Computed values

* W₃ReS₈ [P6̄m2]: PBE (remark: doubtful: it includes the strain energy of another functional's geometry) formation enthalpy -0.67 eV atom⁻¹
* MgZn₂O₃ [Cmc2₁], +3% shear, axes [010] and [100]: LDA electron effective mass m* 0.25 m_e
* ordered Al₀.₅Ga₀.₅As [Pmn2₁]: PBEsol+D3 average volume per atom 22.8 Å³ per atom
* GeSn₂ [P3̄m1]: r2SCAN calculated band-gap energy 0.00 eV